Computed values

A substitutional strontium impurity at the tantalum site (SrTa) in wolframite-type GaTaO4 (1-in-4 replacement) was studied in r2SCAN meta-GGA, where its substitution energy equals 7.4 eV.
Within MACE-MPA-0 (machine-learned potential), Sc4ZnC2Bi (space group P-6m2) (remark: without LO-TO splitting) is found to have a highest Γ-point phonon frequency of 420 cm⁻¹.